{"formula": "monoclinic Na₂Li₂NpO₅", "sg": "Cm", "case": "(010) facet, d_slab = 4.5 Å", "xc": "DFT-HSE06", "conduction band minimum below the vacuum level [eV]": 1.74}
{"formula": "KScSe₂", "case": "(112̄0) slab, slab thickness of about 14 Å, indexed in the ordered cell, K atoms nearest the surface replaced with Cs", "xc": "HSE12", "calculated smallest valence-to-conduction band gap at the same k-point [eV]": 2.771}
{"formula": "orthorhombic ZnSe", "sg": "Pmmn", "case": "(100) facet, d_slab = 4.0 Å", "measured": "ZnSe (cubic, F-43m): electron affinity 4.09 eV", "xc": "DFT-r2SCAN", "conduction band minimum below the vacuum level [eV]": 3.34}
{"formula": "CuMoO4", "sg": "C2/c", "xc": "DFT-HSE06", "maximum site-projected spin moment [Bohr magnetons]": 0.736}
{"formula": "rhombohedral Ni₃C", "case": "F incorporated on the C sublattice, substitution level 1/8", "xc": "DFT-PBEsol", "remark": "doubtful: the average over energy may be far from the value at the Fermi level itself, and can even change the other way", "DOS near E_F (about ±0.4 eV) [states/eV per atom]": 0.716}
{"formula": "rhombohedral Ta₂Nb₂C₃", "sg": "R3̄m", "case": "(101̄1) facet, d_slab = 10.7 Å", "xc": "HISS", "calculated band gap [eV]": 0.00}
{"formula": "tetragonal CaZn₁₁", "sg": "I4₁/amd", "xc": "DFT-PBEsol", "DOS near E_F (about ±0.4 eV) [states/eV per atom]": 0.194}
{"formula": "tetragonal Nb₈Mn", "sg": "I4/mmm", "case": "(100) facet, d_slab = 4.8 Å", "xc": "DFT-PBEsol", "DOS near E_F (about ±0.2 eV) [states/eV per atom]": 1.192}
{"formula": "tetragonal SrHN", "sg": "I4mm", "xc": "optB88-vdW", "heat of formation [eV/atom]": -0.84}
{"formula": "tetragonal Mg₂SnSiAs₄", "sg": "I4̄", "case": "Ca incorporated on the Mg sublattice (site 2 of 2), substitution level 1/10", "xc": "DFT-r2SCAN", "unit cell dimension a [angstrom]": 6.063, "unit-cell edge length c [angstrom]": 11.24, "mean dopant–neighbour distance over the 4 closest atoms [angstrom]": 2.838, "change in cell volume per atom [%]": 1.334}
{"formula": "triclinic Ni₂Cu₁₃", "sg": "P1̄", "case": "(010) facet, d_slab = 10.7 Å", "xc": "DFT-PBEsol", "surface energy γ [J/m^2]": 2.04}
{"formula": "Ti3Br5Cl", "sg": "Cm", "xc": "DD-r²SCANH", "calculated band gap [eV]": 1.14}
{"formula": "orthorhombic Hf₃Co₃Ga", "sg": "Cmcm", "case": "neutral Hf on the Ga site, 42-atom supercell, elemental reference states", "xc": "vdW-DF2", "remark": "doubtful: it includes the strain energy of another functional's geometry", "formation energy E_f [eV]": 1.35}
{"formula": "AgAlS2", "sg": "Pna21", "case": "(100) surface, 16.4 Å film", "xc": "DFT-PBEsol", "ionization potential (IP) [eV]": 5.99}
{"formula": "orthorhombic La₃Ru", "sg": "Pnma", "xc": "r²SCAN+SOC", "DOS near E_F (about ±0.4 eV) [states/eV per atom]": 1.050}
{"formula": "cubic TaFe₄In", "sg": "F4̄3m", "case": "neutral In-site vacancy, periodic cell with 24 atoms", "xc": "HISS", "DOS near E_F (about ±0.4 eV) [states/eV per atom]": 0.403, "spin polarisation of the electronic states near the Fermi level [%]": -38.27, "net μ_spin per cell [Bohr magnetons]": 37.03, "maximum site-projected spin moment [Bohr magnetons]": 2.987}
{"formula": "Pd3Ge", "sg": "I4/mcm", "case": "neutral Pd vacancy (12-fold site), 32-atom cell, Ge-rich", "xc": "TPSS", "remark": "doubtful: it includes the strain energy of another functional's geometry", "formation energy E_f [eV]": 1.07}
{"formula": "BaSrCa2Bi2S", "sg": "Fmm2", "xc": "PBE0", "remark": "doubtful: it includes the strain energy of another functional's geometry", "mixing enthalpy with respect to I4/mmm Sr₂Ca₂Bi₂S and I4/mmm Ba₂Ca₂Bi₂S [meV atom⁻¹]": 1.564}
{"formula": "tetragonal Cu₂CdSnTe₄", "sg": "I4̄2m", "case": "Mo incorporated on the Cd sublattice, substitution level 1/4", "xc": "N12", "remark": "doubtful: the moment doesn't fit the electron count, so bands are partly filled on this k-mesh", "net μ_spin per cell [Bohr magnetons]": 1.119, "maximum site-projected spin moment [Bohr magnetons]": 0.784}
{"formula": "monoclinic InAl₂Sb₃", "sg": "C2", "case": "(100) facet, d_slab = 20.0 Å", "xc": "PBEsol+D3", "remark": "doubtful: it includes the strain energy of another functional's geometry", "surface energy γ [J/m^2]": 0.70}
{"formula": "Sc2HfS4", "sg": "Cmmm", "case": "neutral Sc vacancy, 28-atom cell", "xc": "HISS", "DOS near E_F (about ±0.4 eV) [states/eV per atom]": 0.269}
{"formula": "orthorhombic Ga", "sg": "Cmcm", "case": "(010) facet, d_slab = 12.0 Å", "measured": "Ga (Cmce): mean surface energy 0.77 J/m² (293 K)", "xc": "TM", "remark": "doubtful: it includes the strain energy of another functional's geometry", "surface energy γ [J/m^2]": 0.92}
{"formula": "cubic MnFeAl₂", "sg": "Fm3̄m", "case": "neutral Fe on the Al site, 32-atom supercell, elemental reference states", "xc": "DFT-PBEsol", "formation energy E_f [eV]": 0.64}
{"formula": "gamma′-Ni3Al", "sg": "Pm-3m", "case": "neutral Ni vacancy, 32-atom cell, Ni-rich", "xc": "PET-OMat-S (machine-learned potential)", "formation energy E_f [eV]": 1.66}
{"formula": "Sc8AsPS4", "sg": "Amm2", "xc": "MACE-MPA-0 (machine-learned potential)", "mean atomic volume [Å^3/atom]": 19.0}
{"formula": "SrRhGe2Si", "sg": "I4mm", "case": "neutral Si vacancy, 45-atom cell, from the pure elements", "xc": "DFT-PBEsol", "remark": "doubtful", "formation energy E_f [eV]": 1.70}
{"formula": "MnP-type ZrTe", "case": "(110) facet, d_slab = 8.3 Å", "xc": "r²SCAN+D3(BJ)-ATM+SOC", "DOS near E_F (about ±0.2 eV) [states/eV per atom]": 0.682}
{"formula": "RbSr2BiO5", "sg": "Immm", "case": "(100) surface, 6.3 Å film", "xc": "DFT-HSE06", "calculated smallest valence-to-conduction band gap at the same k-point [eV]": 2.551}
{"formula": "trigonal ScIn₂N₃", "sg": "P3̄m1", "xc": "r²SCAN0", "calculated largest eigenvalue gap in the neighborhood of the Fermi level [eV]": 3.289, "calculated energy gap between occupied and unoccupied states [eV]": 3.289}
{"formula": "orthorhombic CaPbO₃", "sg": "Pnma", "case": "(001) facet, d_slab = 5.7 Å", "xc": "r²SCAN+rVV10", "ionization potential (IP) [eV]": 5.58}
{"formula": "tetragonal Sr₄CaCdN₂Bi₂", "sg": "P4/mmm", "xc": "BEEF-vdW", "G_VRH [GPa]": 34.74, "Hill Young's modulus E_H [GPa]": 82.66, "elastic stiffness constant C11 [GPa]": 86.37, "elastic stiffness constant C12 [GPa]": 14.92, "elastic stiffness constant C13 [GPa]": 26.77, "elastic stiffness constant C33 [GPa]": 91.41}
{"formula": "rhombohedral HgGa₄As₄Se", "sg": "R3m", "case": "Br incorporated on the Se sublattice, substitution level 1/4", "xc": "DFT-r2SCAN", "unit cell dimension a [angstrom]": 4.063, "unit-cell edge length c [angstrom]": 50.94, "mean dopant–neighbour distance over the 4 closest atoms [angstrom]": 2.901, "change in cell volume per atom [%]": 1.647}